First-principles data

1. initially bare Rh(100), after adsorbing 20.9 F per nm², 1.15 nm² cell: r2SCAN+rVV10 (remark: a rebuilt layer, which a real surface needn't reach; its electronic state is in doubt; r2SCAN+rVV10's magnetism here may be an artefact) mean Bader charge before the modification (lifted surface Rh bonded to 6 F of the added atoms) -0.04 e, mean Bader charge after the modification (lifted surface Rh bonded to 6 F of the added atoms) 1.79 e, mean length of the intact back bonds to Rh before the modification (lifted surface Rh bonded to 6 F of the added atoms) 2.679 Å, mean length of the intact back bonds to Rh after the modification (lifted surface Rh bonded to 6 F of the added atoms) 3.301 Å
2. hydroxylated monoclinic HfO2(-111), with 2.3 terminal OH, 2.3 bridging OH and 2.3 H2O per nm², one impact of a neutral 25 eV Ar atom, incident along the normal, aimed at a point 0.1 Å from the highest Hf atom, on a line that passes 1.78 Å from O 1.0 Å below the top and 0.10 Å from Hf 2.1 Å below the top, slab at 0 K, depths below the host's highest atom, negative above it: r2SCAN molecular dynamics (remark: one trajectory, not a mean) distance from the projectile to its nearest atom (at 1.2 fs) 3.51 Å, distance from the projectile to its nearest atom (at 7.1 fs) 3.01 Å, distance from the projectile to its nearest atom (at 13 fs) 2.58 Å, distance from the projectile to its nearest atom (at 18.9 fs) 2.26 Å, distance from the projectile to its nearest atom (at 26.2 fs) 1.75 Å, distance from the projectile to its nearest atom (at 30.3 fs) 1.58 Å
3. the reaction Si2H6* → SiH3SiH2* + H* on Si-terminated C54-TiSi2(111) precovered with 5.9 I per nm², 1.36 nm² cell: RPBE//rev-vdW-DF2 (remark: the layer has a lower arrangement that the search missed; the surface itself rearranges; the layer rearranges into a higher form than its reference, and a lower one may exist; it binds differently on the clean surface) energy of the transition state less that on the clean surface, both relative to the gas 1.25 eV
4. a rearranged form of hydroxylated hexagonal La2O3(0001), with OH, after replacing 2.5 OH per nm² by Cl, 1.20 nm² cell: r2SCAN+rVV10 (remark: a rebuilt layer, which a real surface needn't reach) lowest unoccupied level of the slab's upper half (relative to vacuum) -1.47 eV
5. the aqueous cleavage of the Sn-O bond of Sn(OH)3-OSn(OH)3 (a cluster model of SnO2) by water (helped by NH3), 3 further explicit waters, etchant at 1 mol/L, hydrolysis: ωB97M-V/C-PCM//B3LYP-D4 (remark: this method missed its lab check; the change with temperature is unreliable; the metal has fewer neighbors than in many solids, so may react far more easily than its film; the metal may hold too few waters; ωB97M-V's barriers on metals are below measured ones; forms with a further bridge, which can be much lower, were left out) log10 of the Eyring rate per bond in s⁻¹ (80 °C, 1 mol/L of etchant) 6.1
6. NiSi (space group Pnma), pair of Al atoms, each substituting for Si,, MnP-type structure, 96-site supercell, pair separation 2.98 Å, lattice-site separation 3.16 Å, 2 shared host neighbors: r2SCAN displacement of Al off the lattice site 0.13 Å
7. β-Si₃N₄(101̄0) slab terminated by 4.5 NH₂ and 4.5 NH per square nanometer of surface, C atom (in C5H7O2, which has no bond to the surface; bonded to O and 2 C; one of 2 alike) of reacted acetylacetone (enol) (split into C5H7O2 (with no bond to the surface) and H (on N)), adsorbed at an areal density of 0.76/nm²: PBEsol ΔSCF on r2SCAN+rVV10 geometries (remark: not checked against measurements; other products may be lower) core-level C 1s binding-energy shift (relative to C bonded to O and 2 C in gaseous Hacac, C-O 1.25 Å, C-C 1.43 to 1.50 Å) -2.09 eV
8. IrAl (space group Pm-3m), interstitial I, most stable site, I next to 2 Al and 4 Ir, host Al displaced off the lattice sites, I taken from HI with release of H2: r2SCAN+rVV10 on rescaled r2SCAN geometries (remark: not checked against measurements; the real crystal is probably full of vacancies, unlike this ideal one; the small cell strains the interstitial, raising its energy) solution energy (without zero-point energy) 14.32 eV, solution energy (with zero-point energy from r2SCAN) 14.36 eV
9. the aqueous cleavage of the Si-N bond of Si(CH3)2(NH2)-NHSiH3 (a cluster model of SiCN) by water (helped by NH3), 3 further explicit waters, etchant at 1 mol/L, associative path: ωB97M-V/SMD//B3LYP-D4 (remark: this method missed its lab check; the change with temperature is unreliable; ωB97M-V's Si-N barriers are far below those from measured etch rates) Gibbs energy barrier at 80 °C (largest rise from the reactants or any minimum reached first) 98.8 kJ/mol, log10 of the Eyring rate per bond in s⁻¹ (80 °C, 1 mol/L of etchant) -1.8
10. a-InZnO (In:Zn = 1:3), In atom (bonded to 5 O at 2.11 to 2.19 Å), sample 6, generated by quenching, no defect introduced: LAK on r2SCAN geometries (remark: such values missed their lab check, which had only other elements; a learned potential made the glass) quadrupole coupling C_Q of ¹¹⁵In 225 MHz
11. Cl at the coincidence interface of Mo(110) with bcc Ta(110), substituting for Mo 0.8 Å from the interface plane, one solute atom per 0.63 nm², matched at 9:8 surface cells, rotated by 19.5°, Ta strained by 1.1% and 1.1%: r2SCAN (remark: not checked against measurements; an idealized interface, with no sites tried inside the Ta; an atom of the conductor has entered the other material) segregation energy from a substitutional site in bulk Mo (negative if bound) -0.34 eV
12. amorphous oxide with a metal composition of In:Ga:Zn = 3:1:1, O atom (neighbours Ga at 1.85 Å (which has 4 O), Ga at 1.87 Å (4 O), In at 2.12 Å (5 O); 2.42 Å from the defect) at an O vacancy (charge +2; the missing O was bonded to 2 In and 1 Ga; nearest metals Ga at 2.1 Å, In at 2.2 Å, In at 2.3 Å, In at 3.2 Å and Zn at 3.3 Å), convolved with a 1 eV broadening function, energies calibrated on the observed peak of ZnO: LAK with a full core hole on r2SCAN geometries (remark: such values missed their lab check; a learned potential made the glass; includes a lasting rearrangement of the glass) onset of the O K-edge absorption (where the cross-section reaches 0.25 Mb) 532.38 eV, centroid of the O K-edge absorption (over 528 to 548 eV) 538.48 eV, peak energy of the O K-edge absorption (the only peak) 535.3 eV